Q: What does r²SCAN+rVV10 give for AgI₃ in Immm?
A: The average volume per atom is 35.2 Å3/atom.